monoclinic HfO₂ (P2₁/c), (F_O + V_Hf) complex, charge -3, on the O site with 3 Hf at 2.04 to 2.14 Å, atom: Hf with 6 O at 2.05 to 2.23 Å and 1 F at 2.16 Å, 2.2 Å from the defect
functional: r²SCAN
Hf Bader charge q (ground state): 2.65 e
shift in the QTAIM atomic charge of Hf from its value in the defect-free crystal: 0.00 e